First-principles data

Compound, System, Functional, Remark, Substitution energy with F referenced to HF(g) − ½ H2(g) and Ni to ferromagnetic bulk Ni [eV], "Impurity segregation energy, E(this site) − E(same site type 5.0 Å deep) [eV]"
one F atom filling a single Ni vacancy 3.3 Å beneath the Ni/Si-terminated (010) facet of NiSi, "unit cell with b < a < c, F leaves the site during geometry optimization", BEEF-vdW on rescaled rev-vdW-DF2 geometries, the same calculation in rev-vdW-DF2 missed its lab check on pure metals, 3.27, -0.15